Within r²SCAN with semicore states, an O atom (bonded to 2 In and 1 Zn at 1.94 to 2.15 Å) in non-crystalline In–Ga–Zn oxide with [In]:[Ga]:[Zn] = 5:1:6 (defect-free, quenched sample 7) (remark: such values missed their lab check; a learned potential made the glass) is found to have a NQCC C_Q for ¹⁷O of 4.55 MHz.
Within HSE06 on r²SCAN geometries, an O atom (bonded to 4 In; 3.42 Å from the defect) at an O vacancy (charge +2; the missing O was bonded to 3 In; nearest metals In at 2.2 Å, In at 2.3 Å, In at 2.5 Å, In at 3.4 Å and In at 3.4 Å) in amorphous ternary oxide containing indium and gallium in a mole ratio of 2 to 1 (remark: such values missed their lab check; a learned potential made the glass) is found to have a NQCC C_Q for ¹⁷O of -2.50 MHz.
An O atom (bonded to 3 In and 1 Zn; 3.46 Å from the defect) at an O vacancy with one H 3.3 Å away (charge -1; as H on metal; the missing O was bonded to 3 In and 1 Zn; the metals nearest to the vacant site are In at 1.8 Å, In at 1.9 Å, In at 2.0 Å, In at 3.4 Å and In at 3.5 Å) in amorphous In-Zn oxide (In:Zn = 2:1) was studied in r²SCAN (remark: such values missed their lab check; a learned potential made the glass; metals trap two of the electrons, and in HSE06 such forms are almost never as stable as charge +1), where its NQCC C_Q for ¹⁷O equals 2.29 MHz and its quadrupolar asymmetry equals 0.36.
An O atom (bonded to 4 Zn at 1.97 to 2.10 Å) in non-crystalline In–Ga–Zn oxide with [In]:[Ga]:[Zn] = 2:1:3 (defect-free, quenched sample 3) was studied in LAK on r²SCAN geometries (remark: such values missed their lab check; a learned potential made the glass), where its NQCC C_Q for ¹⁷O equals 2.39 MHz.